Relaxed structures from a DFT study of a neutral As atom on C's site in H-covered diamond(110)

They can include metastable forms and reference structures, such as a clean host or a free molecule. Learned potentials proposed many of the starting structures, and made any amorphous part.

A slab (AsC191H48, net moment 1 μB), relaxed in r2SCAN+rVV10 with the first 48 atoms held:
240
Lattice="10.0618 0 0 0 10.6722 0 0 0 22.5" pbc="T T F"
H 0 0.266 6
H 2.515 0.266 6
H 5.031 0.266 6
H 7.546 0.266 6
H 1.258 2.402 6
H 3.773 2.402 6
H 6.289 2.402 6
H 8.804 2.402 6
H 0 3.823 6
H 2.515 3.823 6
H 5.031 3.823 6
H 7.546 3.823 6
H 1.258 5.96 6
H 3.773 5.96 6
H 6.289 5.96 6
H 8.804 5.96 6
H 0 7.381 6
H 2.515 7.381 6
H 5.031 7.381 6
H 7.546 7.381 6
H 1.258 9.517 6
H 3.773 9.517 6
H 6.289 9.517 6
H 8.804 9.517 6
C 0 0.889 6.882
C 2.515 0.889 6.882
C 5.031 0.889 6.882
C 7.546 0.889 6.882
C 1.258 1.779 6.882
C 3.773 1.779 6.882
C 6.289 1.779 6.882
C 8.804 1.779 6.882
C 0 4.447 6.882
C 2.515 4.447 6.882
C 5.031 4.447 6.882
C 7.546 4.447 6.882
C 1.258 5.336 6.882
C 3.773 5.336 6.882
C 6.289 5.336 6.882
C 8.804 5.336 6.882
C 0 8.004 6.882
C 2.515 8.004 6.882
C 5.031 8.004 6.882
C 7.546 8.004 6.882
C 1.258 8.893 6.882
C 3.773 8.893 6.882
C 6.289 8.893 6.882
C 8.804 8.893 6.882
C 1.254 2.666 8.131
C 3.764 2.666 8.129
C 6.298 2.666 8.129
C 8.808 2.666 8.131
C 0 3.556 8.131
C 2.51 3.555 8.129
C 5.031 3.56 8.092
C 7.552 3.555 8.13
C 1.256 6.228 8.13
C 8.806 6.228 8.13
C 3.755 6.253 8.117
C 6.307 6.253 8.117
C 0 7.113 8.131
C 2.507 7.124 8.125
C 5.031 7.124 8.129
C 7.555 7.124 8.125
C 1.254 9.776 8.127
C 3.771 9.779 8.131
C 6.291 9.779 8.131
C 8.808 9.776 8.127
C 0 10.666 8.128
C 2.506 10.657 8.124
C 5.031 10.665 8.13
C 7.556 10.657 8.124
C 5.031 4.572 9.231
C 0 0.88 9.393
C 2.495 0.857 9.38
C 5.031 0.871 9.398
C 7.567 0.857 9.38
C 3.737 1.733 9.378
C 6.325 1.733 9.378
C 1.249 1.77 9.392
C 8.813 1.77 9.392
C 0 4.444 9.395
C 2.506 4.445 9.39
C 7.555 4.445 9.39
C 1.254 5.338 9.395
C 8.808 5.338 9.395
C 3.75 5.378 9.366
C 6.311 5.378 9.366
C 0 7.999 9.396
C 2.512 8.005 9.396
C 5.031 8.007 9.396
C 7.549 8.005 9.396
C 1.254 8.89 9.396
C 3.771 8.892 9.397
C 6.29 8.892 9.397
C 8.807 8.89 9.396
C 3.596 2.536 10.664
C 6.466 2.537 10.664
C 1.229 2.662 10.662
C 8.833 2.662 10.662
C 2.46 3.545 10.663
C 7.601 3.545 10.663
C 0 3.554 10.661
As 5.031 3.557 10.672
C 1.257 6.223 10.662
C 3.772 6.239 10.665
C 6.289 6.239 10.665
C 8.804 6.223 10.662
C 0 7.112 10.661
C 2.512 7.119 10.663
C 5.031 7.123 10.664
C 7.55 7.119 10.663
C 1.253 9.773 10.662
C 3.77 9.775 10.662
C 6.292 9.775 10.662
C 8.809 9.773 10.662
C 0 10.666 10.661
C 2.507 10.656 10.662
C 5.031 10.66 10.662
C 7.555 10.656 10.662
C 0 0.88 11.928
C 2.495 0.857 11.944
C 5.031 0.871 11.926
C 7.567 0.857 11.944
C 1.249 1.77 11.931
C 8.813 1.77 11.931
C 0 4.444 11.927
C 2.507 4.445 11.937
C 7.555 4.445 11.937
C 1.254 5.338 11.928
C 8.807 5.338 11.928
C 0 7.998 11.926
C 2.512 8.005 11.929
C 5.031 8.007 11.93
C 7.55 8.005 11.929
C 1.254 8.889 11.927
C 3.771 8.892 11.927
C 6.291 8.892 11.927
C 8.808 8.889 11.927
C 3.737 1.733 11.95
C 6.325 1.733 11.95
C 3.75 5.379 11.968
C 6.312 5.379 11.968
C 5.031 4.573 12.116
C 1.254 2.663 13.19
C 3.763 2.666 13.202
C 6.299 2.666 13.202
C 8.808 2.663 13.19
C 0 3.557 13.189
C 2.51 3.557 13.196
C 7.552 3.557 13.196
C 1.255 6.226 13.192
C 8.806 6.226 13.192
C 3.755 6.252 13.215
C 6.307 6.252 13.215
C 0 7.114 13.19
C 2.506 7.129 13.202
C 5.031 7.128 13.199
C 7.556 7.129 13.202
C 1.252 9.772 13.194
C 3.77 9.777 13.191
C 6.292 9.777 13.191
C 8.81 9.772 13.194
C 0 10.666 13.191
C 2.504 10.656 13.197
C 5.031 10.666 13.191
C 7.558 10.656 13.197
C 5.031 3.568 13.259
C 0 0.889 14.452
C 2.511 0.887 14.455
C 5.031 0.89 14.452
C 7.551 0.887 14.455
C 1.256 1.773 14.452
C 3.77 1.772 14.459
C 6.292 1.772 14.459
C 8.806 1.773 14.452
C 0 4.449 14.452
C 2.512 4.45 14.461
C 5.031 4.452 14.509
C 7.549 4.45 14.461
C 1.256 5.333 14.455
C 3.767 5.339 14.474
C 6.294 5.339 14.474
C 8.806 5.333 14.455
C 0 8.003 14.457
C 2.509 8.013 14.46
C 5.031 8.013 14.459
C 7.553 8.013 14.46
C 1.252 8.889 14.458
C 3.771 8.892 14.456
C 6.291 8.892 14.456
C 8.809 8.889 14.458
C 1.255 2.683 15.684
C 3.769 2.68 15.697
C 6.293 2.68 15.697
C 8.807 2.683 15.684
C 0 3.538 15.683
C 2.512 3.536 15.69
C 5.031 3.533 15.726
C 7.55 3.536 15.69
C 1.256 6.243 15.688
C 8.806 6.243 15.688
C 3.769 6.251 15.7
C 6.293 6.251 15.701
C 0 7.095 15.687
C 2.51 7.102 15.692
C 5.031 7.103 15.693
C 7.552 7.102 15.692
C 1.254 9.801 15.688
C 3.772 9.803 15.686
C 6.29 9.803 15.686
C 8.808 9.801 15.688
C 0 10.656 15.686
C 2.513 10.653 15.688
C 5.031 10.655 15.685
C 7.549 10.653 15.688
H 0 0.58 16.602
H 2.511 0.574 16.605
H 5.031 0.578 16.6
H 7.551 0.574 16.605
H 1.253 2.089 16.601
H 3.756 2.079 16.608
H 6.306 2.079 16.608
H 8.809 2.089 16.601
H 0 4.131 16.6
H 2.509 4.129 16.607
H 7.553 4.129 16.607
H 1.257 5.648 16.604
H 8.805 5.648 16.604
H 3.77 5.661 16.62
H 6.292 5.661 16.62
H 0 7.689 16.604
H 2.503 7.696 16.609
H 5.031 7.7 16.607
H 7.559 7.696 16.609
H 1.252 9.209 16.605
H 3.773 9.209 16.603
H 6.289 9.209 16.603
H 8.809 9.209 16.605
H 5.031 4.103 16.659

A slab (AsC191H47), relaxed in r2SCAN+rVV10 with the first 48 atoms held:
239
Lattice="10.0618 0 0 0 10.6722 0 0 0 22.5" pbc="T T F"
H 0 0.266 6
H 2.515 0.266 6
H 5.031 0.266 6
H 7.546 0.266 6
H 1.258 2.402 6
H 3.773 2.402 6
H 6.289 2.402 6
H 8.804 2.402 6
H 0 3.823 6
H 2.515 3.823 6
H 5.031 3.823 6
H 7.546 3.823 6
H 1.258 5.96 6
H 3.773 5.96 6
H 6.289 5.96 6
H 8.804 5.96 6
H 0 7.381 6
H 2.515 7.381 6
H 5.031 7.381 6
H 7.546 7.381 6
H 1.258 9.517 6
H 3.773 9.517 6
H 6.289 9.517 6
H 8.804 9.517 6
C 0 0.889 6.882
C 2.515 0.889 6.882
C 5.031 0.889 6.882
C 7.546 0.889 6.882
C 1.258 1.779 6.882
C 3.773 1.779 6.882
C 6.289 1.779 6.882
C 8.804 1.779 6.882
C 0 4.447 6.882
C 2.515 4.447 6.882
C 5.031 4.447 6.882
C 7.546 4.447 6.882
C 1.258 5.336 6.882
C 3.773 5.336 6.882
C 6.289 5.336 6.882
C 8.804 5.336 6.882
C 0 8.004 6.882
C 2.515 8.004 6.882
C 5.031 8.004 6.882
C 7.546 8.004 6.882
C 1.258 8.893 6.882
C 3.773 8.893 6.882
C 6.289 8.893 6.882
C 8.804 8.893 6.882
C 5.031 -0.001 8.126
C 1.258 2.67 8.125
C 3.774 2.67 8.128
C 6.288 2.67 8.128
C 8.804 2.67 8.125
C 0 3.555 8.124
C 2.516 3.555 8.126
C 5.031 3.555 8.128
C 7.546 3.555 8.126
C 1.258 6.227 8.125
C 3.774 6.227 8.126
C 6.288 6.227 8.126
C 8.804 6.227 8.125
C 0 7.113 8.124
C 2.516 7.113 8.125
C 5.031 7.113 8.125
C 7.546 7.113 8.125
C 1.258 9.785 8.124
C 3.774 9.785 8.125
C 6.288 9.785 8.125
C 8.804 9.785 8.124
C 0 10.671 8.124
C 2.516 10.671 8.125
C 7.546 10.671 8.125
C 0 0.89 9.381
C 2.516 0.89 9.384
C 5.031 0.891 9.387
C 7.546 0.89 9.384
C 1.258 1.779 9.382
C 3.774 1.78 9.388
C 6.288 1.78 9.388
C 8.804 1.779 9.382
C 0 4.446 9.382
C 2.516 4.446 9.385
C 5.031 4.446 9.39
C 7.545 4.446 9.385
C 1.258 5.335 9.383
C 3.774 5.335 9.385
C 6.288 5.335 9.385
C 8.803 5.335 9.383
C 0 8.004 9.381
C 2.516 8.004 9.382
C 5.031 8.004 9.384
C 7.546 8.004 9.382
C 1.258 8.894 9.381
C 3.774 8.894 9.384
C 6.288 8.894 9.384
C 8.804 8.894 9.381
C 0 0 10.636
C 2.517 0.002 10.641
C 5.031 0.003 10.645
C 7.545 0.002 10.641
C 1.258 2.668 10.64
C 8.804 2.668 10.64
C 0 3.557 10.638
C 2.516 3.557 10.644
C 7.545 3.557 10.644
C 1.259 6.224 10.639
C 3.774 6.224 10.642
C 6.288 6.224 10.642
C 8.803 6.224 10.639
C 0 7.113 10.637
C 2.516 7.114 10.639
C 5.031 7.114 10.641
C 7.545 7.114 10.639
C 1.258 9.783 10.637
C 3.774 9.785 10.642
C 6.288 9.785 10.642
C 8.804 9.783 10.637
C 3.774 2.669 10.651
C 6.288 2.669 10.651
C 5.031 3.557 10.654
C 0 0.888 11.893
C 2.516 0.89 11.901
C 5.031 0.893 11.909
C 7.546 0.89 11.901
C 1.258 1.778 11.895
C 3.775 1.782 11.914
C 6.287 1.782 11.914
C 8.804 1.778 11.895
C 0 4.446 11.894
C 2.516 4.445 11.902
C 5.031 4.447 11.918
C 7.545 4.445 11.902
C 1.259 5.335 11.896
C 3.773 5.336 11.903
C 6.289 5.336 11.903
C 8.803 5.335 11.896
C 0 8.002 11.891
C 2.515 8.006 11.893
C 5.031 8.005 11.897
C 7.547 8.006 11.893
C 1.257 8.892 11.89
C 3.774 8.895 11.897
C 6.288 8.895 11.897
C 8.805 8.892 11.89
C 0 3.558 13.149
C 1.258 6.225 13.15
C 8.803 6.225 13.15
C 0 7.111 13.147
C 2.514 7.119 13.149
C 7.548 7.119 13.149
C 1.255 9.777 13.145
C 8.807 9.777 13.145
C 0 10.666 13.144
C 5.031 0.006 13.165
C 1.256 2.664 13.152
C 3.771 2.67 13.187
C 6.291 2.67 13.187
C 8.806 2.664 13.152
C 2.514 3.557 13.163
C 5.031 3.559 13.205
C 7.548 3.557 13.163
C 3.767 6.232 13.153
C 6.295 6.232 13.153
C 5.031 7.118 13.155
C 3.773 9.784 13.157
C 6.288 9.784 13.157
C 2.511 10.667 13.152
C 7.551 10.667 13.152
C 0 0.879 14.402
C 2.503 0.874 14.413
C 5.031 0.895 14.44
C 7.559 0.874 14.413
C 1.247 1.765 14.406
C 3.756 1.765 14.442
C 6.305 1.765 14.442
C 8.815 1.765 14.406
C 2.509 4.447 14.421
C 7.553 4.447 14.421
C 0 4.455 14.405
C 5.031 4.509 14.436
C 1.257 5.336 14.411
C 8.805 5.336 14.411
C 3.764 5.352 14.419
C 6.297 5.352 14.419
C 0 8 14.402
C 2.512 8.011 14.406
C 5.031 8.011 14.414
C 7.55 8.011 14.406
C 1.253 8.884 14.4
C 3.773 8.892 14.413
C 6.289 8.892 14.413
C 8.809 8.884 14.4
C 1.216 2.682 15.628
C 8.846 2.682 15.628
C 0 3.542 15.624
C 1.256 6.249 15.641
C 8.806 6.249 15.641
C 3.76 6.267 15.643
C 6.302 6.267 15.643
C 0 7.098 15.638
C 2.507 7.112 15.639
C 5.031 7.107 15.647
C 7.555 7.112 15.639
C 1.249 9.78 15.631
C 8.813 9.78 15.631
C 0 10.639 15.633
C 2.499 10.628 15.641
C 7.563 10.628 15.641
C 3.606 2.571 15.729
C 6.456 2.571 15.729
C 2.448 3.523 15.651
C 7.614 3.523 15.651
C 3.77 9.794 15.651
C 6.292 9.794 15.651
C 5.031 10.652 15.661
As 5.031 3.668 16.256
H 1.208 2.091 16.548
H 8.853 2.091 16.548
H 0 4.131 16.546
H 1.242 9.182 16.545
H 8.82 9.182 16.545
H 2.465 0.531 16.567
H 7.597 0.531 16.567
H 0 0.559 16.552
H 5.031 0.579 16.578
H 3.426 1.914 16.573
H 6.636 1.914 16.573
H 2.428 4.119 16.568
H 7.634 4.119 16.568
H 1.259 5.657 16.56
H 3.749 5.672 16.559
H 6.313 5.672 16.559
H 8.803 5.657 16.56
H 0 7.697 16.551
H 2.499 7.71 16.553
H 5.031 7.704 16.562
H 7.563 7.71 16.553
H 3.769 9.193 16.562
H 6.293 9.193 16.562
